We ran DFT (r2SCAN) on a H interstitial in titanium iron arsenide (Ti<sub>4</sub>Fe<sub>2</sub>As<sub>3</sub>) (Amm2, orthorhombic) and found that its interstitial hydrogen binding energy is 0.10 eV, its volume occupied by a single inserted H atom is 1.9 Å3, its change in total magnetic moment of the cell on adding one H atom is 0.02 Bohr magnetons and its net magnetic moment reduction caused by one added H atom is -0.02 Bohr magnetons.

We ran hybrid DFT (HSE06) on cesium molybdenum oxide (Cs<sub>2</sub>Mo<sub>3</sub>O<sub>10</sub>) (C2/c, monoclinic) and found that its calculated minimum direct energy gap is 5.15 eV, its bandgap calculated with spin–orbit coupling (SOC) is 5.07 eV, its ρ is 3.93 g cm⁻³ and its energy above the convex hull of competing phases is -23 meV/atom.

We ran r²SCAN+U on Cs2CaV2O7 (P21/c) and found that its bulk modulus B<sub>0</sub> is 34 GPa.

We ran derived from HSE06, and from the study of doping limits (r²SCAN+rVV10, against HSE06's band edges) on Cd4TeS3 (R3m) and found that its energy span from the hole-doping limit to the electron-doping limit is 1.93 eV.

We ran DFT (r2SCAN) on the (0001) surface of LuAl3C3 (P63/mmc) (remark: may be polar) and found that its E<sub>surf</sub> is 1.99 J/m2.

When the (20-1) face of hafnium zirconium nitride (Hf<sub>4</sub>Zr<sub>3</sub>N<sub>8</sub>) (C2/m, monoclinic) is calculated with DFT (r2SCAN) (remark: on the HfZr2N4 side of (20−1), C next to Zr, H to N), the final-state energy for CH<sub>4</sub> dissociation onto adjacent sites (r2SCAN) is 0.01 eV.

When BN<sub>4</sub>S<sub>4</sub>F<sub>3</sub> (P2<sub>1</sub>/c, monoclinic) is calculated with r²SCAN+rVV10, the formation energy is -0.69 eV/atom.

When lithium aluminum chloride (LiAlCl<sub>4</sub>) (P2<sub>1</sub>/c, monoclinic) is calculated with DFT (r2SCAN), the calculated minimum direct energy gap is 6.42 eV.

When the (310) face of Co-Al compound CoAl<sub>5</sub> (I4/mcm, tetragonal) (no spin) is calculated with DFT (r2SCAN), the E<sub>surf</sub> is 1.43 J/m2.

When the (010) surface of BiNbO4 (Pnna) is calculated with band alignment in G0W0 (on r²SCAN's bands) (remark: about 2.0 eV more on a face of like energy), the G₀W₀ ionisation potential (IP) is 6.19 eV, the EA (G0W0) is 1.72 eV and the E<sub>v</sub>(GaAs) − E<sub>v</sub> (G0W0, lowest-energy facet) is 0.46 eV.

When InSeS (P2<sub>1</sub>/c, monoclinic) is calculated with r²SCAN+rVV10, the bulk modulus B<sub>0</sub> is 36 GPa.

When the (109) face of Fe-Co compound Fe<sub>5</sub>Co<sub>4</sub> (I4/mmm, tetragonal) is calculated with DFT (r2SCAN), the vacuum work function is 4.92 eV.

When Zr<sub>9</sub>C<sub>4</sub>O<sub>2</sub> (C2/m, monoclinic) is calculated with DFT (r2SCAN), the ρ is 6.53 g cm⁻³, the energy above the convex hull of competing phases is 77 meV/atom, the cohesive energy is 7.14 eV/atom and the DOS at E<sub>F</sub> is 0.54 per eV per atom.

When gallium silicide (GaSi) (F-43m, cubic) is calculated with DFT (r2SCAN), the ρ is 3.70 g cm⁻³, the cohesive energy is 3.43 eV/atom and the DOS at E<sub>F</sub> is 0.556 per eV per atom.

When europium palladium silicide (EuPd<sub>2</sub>Si<sub>2</sub>) (I4/mmm, tetragonal) is calculated with DFT-PBEsol, the Hubbard-I f-to-conduction-band excitation energy is 6.6 eV.

When lanthanum aluminum oxide (LaAl<sub>3</sub>O<sub>6</sub>) (C2/c, monoclinic) is calculated with DFT (r2SCAN), the ρ is 4.02 g cm⁻³, the energy above the convex hull of competing phases is 104 meV/atom and the cohesive energy is 6.53 eV/atom.

When the (110) face of Cd<sub>2</sub>Ge<sub>2</sub>SbAs<sub>3</sub> (C2, monoclinic) is calculated with r²SCAN+rVV10, the E<sub>surf</sub> is 0.75 J/m2.

When the (-111) surface of CuNiSe2 (P-1) (no spin) is calculated with RPBE, the E<sub>surf</sub> is 0.25 J/m2.

We ran r²SCAN+rVV10 on NdCu2Sn2 (C2/m, No. 12) and found that its mean atomic volume is 20.7 Å³ per atom.

We ran DFT (r2SCAN) on the (2-1-12) surface of ZrTi2O6 (P-31m) and found that its E<sub>surf</sub> is 1.13 J/m2.

We ran r²SCAN+rVV10 on a neutral Te vacancy in Bi3SbTe2 (C2/c) and found that its change in net magnetic moment per vacancy is 0.00 Bohr magnetons.

When strontium lutetium oxide (Sr<sub>26</sub>LuO<sub>27</sub>) (Fm-3m, cubic) is calculated with r²SCAN0, the ρ is 5.30 g cm⁻³ and the energy above the convex hull of competing phases is 26 meV/atom.

When MgCu<sub>2</sub>SiSeS<sub>3</sub> (Cm, monoclinic) is calculated with DFT (r2SCAN), the formation energy is -0.80 eV/atom.

We ran DFT (r2SCAN) on hafnium molybdenum silicide (Hf<sub>2</sub>MoSi<sub>2</sub>) (P4/mbm, tetragonal) and found that its bulk modulus B<sub>0</sub> is 183 GPa.

We ran DFT (r2SCAN) on a dilute Sr impurity in tantalum niobium carbide (TaNbC<sub>2</sub>) (R-3m, rhombohedral) and found that its solution energy of Sr on the Nb site is 3.09 eV, its solution energy of Sr on the Nb site at saturation is 3.40 eV and its volume change per Sr atom substituting for Nb is 10.2 Å3.

When the (106) face of magnesium zinc tin arsenide (MgZn<sub>7</sub>Sn<sub>8</sub>As<sub>16</sub>) (I-4, tetragonal) is calculated with DFT (r2SCAN), the E<sub>surf</sub> is 0.74 J/m2.

We ran DFT (r2SCAN) on LaBN (Cmcm, orthorhombic) and found that its net magnetization is 0.00 μB per atom.

When In2Si2O7 (Fd-3m) is calculated with DFT (r2SCAN), the net magnetization is 0.00 μB per atom.

When indium sulfide (InS) (Pnnm, orthorhombic) is calculated with hybrid DFT (HSE06), the calculated VBM–CBM gap is 2.22 eV. Experiment gives it a band gap of 2.07 eV (β, orthorhombic, indirect).

When chromium nitride (Cr<sub>3</sub>N<sub>2</sub>) (R-3c, rhombohedral) is calculated with DFT (r2SCAN), the bulk modulus B<sub>0</sub> is 182 GPa.

We ran r²SCAN+rVV10 on Ba3GaN3 (P63/m) and found that its mean atomic volume is 22.4 Å³ per atom.

We ran DFT (r2SCAN) on aluminum germanide (AlGe) (F-43m, cubic) and found that its mean atomic volume is 24.1 Å³ per atom.